Stillinger-Weber (force field) run on CdHg5Te6 (space group No. 156), +1.6% uniaxial strain along [0001], other dimensions held finished: minimum optical phonon frequency ω_min at the Γ point (imaginary modes negative) = 18.97 1/cm
PBEsol run on SrCa2NSb (space group No. 123) finished: second-order elastic constant C33 = 126.6 GPa, second-order elastic constant C44 = 42.18 GPa, Poisson's ratio (Hill) = 0.174, polycrystalline longitudinal sound velocity = 5.373 km/s, vt (polycrystal) = 3.376 km/s, elastic Debye temperature θD = 384.4 K
PBEsol run on Cu3Al (space group No. 139) finished: enthalpy of formation = -0.2 eV/atom [observed: Cu3Al (phase not stated): formation enthalpy -16.8 kcal/mol (298 K)]
PBEsol run on In2GaP2Bi (space group No. 8) finished: bulk modulus = 56 GPa
MACE-MPA-0+D3(BJ) (machine-learned potential) run on MgHgZn2Se4 (space group No. 156) finished: minimum optical phonon frequency ω_min at the Γ point (imaginary modes negative) = 23.10 1/cm
PET-OMAD-S+D3(BJ) (machine-learned potential) run on Ca5As8 (space group No. 12) finished: elastic Debye temperature θD = 329.2 K
r2SCAN run on HfZrTi2As2 (space group No. 107), at 2.5 GPa finished: cell length a = 3.741 Å, c-axis lattice parameter = 14.73 Å, D_calc = 8.299 g/cm^3, mean nearest-neighbor separation = 2.688 Å, min. Hf–1NN distance = 2.743 Å, longest Hf bond length in the first coordination shell = 2.817 Å
PET-OMat-S (machine-learned potential) run on Sc2VPd3 (space group No. 10) finished: mean atomic volume = 17 Å3/atom
PET-OMat-S+D3(BJ) (machine-learned potential) run on tin disulfide (space group No. 137) finished: mean atomic volume = 25 Å3/atom
rev-vdW-DF2 run on LaLuCo2Si2 (space group No. 74) (remark: doubtful: it includes the strain energy of another functional's geometry) finished: alloy formation enthalpy from the P4/nmm parent compounds LaCoSi and LuCoSi = 28.80 meV per atom
HSE06 run on Mg2ZnO3 (space group No. 71) finished: calculated bandgap = 4.7 eV
HSE06 run on MgZn2WAs4 (space group No. 121) (remark: doubtful: it includes the strain energy of another functional's geometry) finished: enthalpy of formation = 0.0 eV/atom
PBEsol run on In4Ga3P3As4 (space group No. 160), +3% uniaxial strain along [0001] finished: strain energy = 7.557 meV per atom, uniaxial normal stress (compression negative) = 3.301 GPa
TASK run on CdFeSn (space group No. 129) finished: net magnetic moment μ = 0.0 μB per atom
HSE06 run on Pt6SiGe3 (space group No. 12), +0.8% uniaxial strain along [100] finished: calculated bandgap = 0.0 eV
PBEsol run on K2TlAsI6 (space group No. 146) finished: hole effective mass mh* harmonically averaged over directions = 0.185 m₀, Hill shear modulus = 4.70 GPa, Young's modulus E in the Hill approximation = 12.68 GPa, second-order elastic constant C11 = 23.20 GPa, second-order elastic constant C12 = 13.89 GPa
PBEsol run on Hf2RuRh (space group No. 225) finished: enthalpy of formation = -0.8 eV/atom
r2SCAN run on CaRu2O6 (space group No. 162) finished: mean atomic volume = 12 Å3/atom
r2SCAN run on Ti3Cu4 (space group I4/mmm), -2% biaxial strain in the (001) plane finished: cell length a = 3.052 Å, c-axis lattice parameter = 20.24 Å, D_calc = 7.008 g/cm^3, mean nearest-neighbor separation = 2.550 Å, min. Ti–1NN distance = 2.595 Å, longest Ti bond length in the first coordination shell = 3.217 Å [observed: unstrained Ti3Cu4 (tetragonal, I4/mmm): a = 3.13, c = 19.94 Å]
AM05 run on SiSn (space group Imm2), at 2 GPa finished: mean atomic volume = 28 Å3/atom
SevenNet-0 (machine-learned potential) run on MgLaSn (space group I4/mmm) finished: mean atomic volume = 29 Å3/atom
HSE06+D3(BJ) run on BiSbSTe2 (space group No. 8) finished: calculated minimum vertical band gap = 0.790 eV
HSE06 run on BaPdSn (space group No. 194) finished: density of states N(E) averaged over approximately EF ± 0.2 eV = 0.917 states/eV per atom
HSE06 run on Sr3Hf2PbO9 (space group No. 164) finished: calculated minimum vertical band gap = 5.135 eV